MgZn3S3Se (R3m) by DFT (PBE) => conduction-band effective mass 0.17 mₑ